First-principles data

La2Au4AgSn in R-3m / LAK (remark: doubtful: it includes the strain energy of another functional's geometry) / energy of formation -0.69 eV/atom
SnSi4Ge5 in I-4m2 / r2SCAN+SOC (remark: doubtful: it includes the strain energy of another functional's geometry) / energy of formation 0.05 eV/atom
rutile HfO2 / DFT (LDA) / energy of formation -4.07 eV/atom; vs measured: HfO2 (phase not stated): formation enthalpy -271.5 kcal/mol (298 K)
ZnSnS3 in P3m1, started as P3m1 / PBE+D3(BJ) / energy of formation -0.54 eV/atom
WPI in #187 / DFT (LDA) / energy of formation 0.11 eV/atom
Nd2Cu9Mn3P7 in Pm / DFT-PBE / energy of formation -0.45 eV/atom
MoHfSe3Te in #156 / MACE-MPA-0 (machine-learned potential) (remark: doubtful: it includes the strain energy of another functional's geometry) / energy of formation -0.73 eV/atom
Ni5Ba4P5 in #63 / DFT-PBE / energy of formation -0.68 eV/atom
ScTaSiGe in Pmc21 / SevenNet-l3i5 (machine-learned potential) / energy of formation -0.54 eV/atom
IrRuGeSi in #31 / SevenNet-0 (machine-learned potential) / energy of formation -0.52 eV/atom
CoPd4PtSi3 in #6 / DFT-PBEsol / energy of formation -0.59 eV/atom
PbSc2SrO6 in #155 / PW91 (remark: doubtful: it includes the strain energy of another functional's geometry) / energy of formation -2.58 eV/atom
TaPb2ScO6 in #25, Pmm2 ordering, 67% unlike pairs / DFT-PBE (remark: doubtful: it includes the strain energy of another functional's geometry) / energy of formation -2.35 eV/atom
ordered In0.8Al0.2P in #160 / PET-OMat-S (machine-learned potential) / energy of formation -0.29 eV/atom
ordered In0.5Ga0.5AlO3 in #146 / PBE+D3(BJ) (remark: doubtful: it includes the strain energy of another functional's geometry) / energy of formation -2.33 eV/atom
Sn2SSe2Te in P3m1 / DFT (LDA) (remark: doubtful: it includes the strain energy of another functional's geometry) / energy of formation -0.28 eV/atom
MnTi3O4F6 in Fm-3m / PBE+U / energy of formation -3.27 eV/atom
PdLiSi2 in #63 / DFT-PBE / energy of formation -0.30 eV/atom
NbLi3S4 in #215 / PET-MAD-S 1.6 (machine-learned potential) / energy of formation -1.32 eV/atom
Ta2CrSi6 in C222 / r2SCAN+rVV10 (remark: doubtful: it includes the strain energy of another functional's geometry) / energy of formation -0.33 eV/atom
MgS3 in #25 / DFT-r2SCAN (remark: doubtful: it includes the strain energy of another functional's geometry) / energy of formation -0.52 eV/atom
AlB4N3P2 in #8 / r2SCAN+D3(BJ) / energy of formation -0.58 eV/atom
ordered InP0.5As0.5 in #160 / SCAN (remark: doubtful: it includes the strain energy of another functional's geometry) / energy of formation -0.33 eV/atom
PdPtSi in #119 / optB88-vdW (remark: doubtful: it includes the strain energy of another functional's geometry) / energy of formation -0.57 eV/atom